defect complex of an oxygen vacancy and an added hydrogen atom near the a-HfO₂/a-InGaZn₄O₇ heterointerface, 0.2 Å into the amorphous HfO2 from interface 1
functional: DFT (r2SCAN)
remark: one site in one model; the defect moves or rebonds away from this site; a lower structure may be missing; the passivant doesn't stay bonded at the defect; includes a wider rearrangement of the stack; not checked against measurements
dissociation energy for release of a free H atom, EF = E_VBM of a-InGaZn₄O₇: 4.11 eV
energy gain on capture of a free H atom (positive if bound), Fermi level at the centre of the a-InGaZn₄O₇ gap: 3.45 eV
E_bind of H (isolated-atom reference, positive = stable against loss of the atom), EF at the amorphous InGaZn₄O₇ CBM: 2.79 eV

Cu(111) (clean surface), reaction HfCp(NMe2)3 → Hf(C5H5)(NMe2)2* + NMe2* (HfCp(NMe2)3 = (cyclopentadienyl)tris(dimethylamido)hafnium) at a full inhibitor layer of hexafluoroacetylacetone (enol) (bound by Hhfac → C5HO2F6* + ½ H2; 2.7 per nm²), less one molecule per cell,, 1.48 nm² cell
functional: optB88-vdW//r2SCAN+rVV10
remark: not checked against measurements; an unconfirmed saddle; the inhibitors move aside, over an unknown barrier
TS energy relative to separated reactants: 0.15 eV
activation barrier relative to the adsorbed state: 1.58 eV
change in transition-state energy on inhibition, inhibited minus uninhibited, most favourable site on each surface: 0.55 eV